Simulation summary

formula; symmetry; system; theory; electron affinity [eV]
WMoSSe3; P21/m; sheet, 2 layers; rev-vdW-DF2; 4.0
InAlN2; Pna21; (010) surface, 13.3 Å film; AM05; 3.9
(100) Ba₂CdSb₂ surface; Cmc2₁; 4.9 Å thick film; HSEsol; 1.4
YPSe₄; P1̄; sheet, 1-layer; HISS; 4.2
(010) Mg₂CdSe₃ surface; Cc; 6.3 Å thick film; TASK; 2.4
(100) SrNbNO₂ surface; I4cm; 5.5 Å thick film; GGA-PBEsol; 2.2
(100) La₂OSe₂ surface; Cmc2₁; 4.2 Å thick film; r2SCAN meta-GGA; 2.9
NiSe₂ (nickel diselenide); -; sheet; r2SCAN meta-GGA; 4.9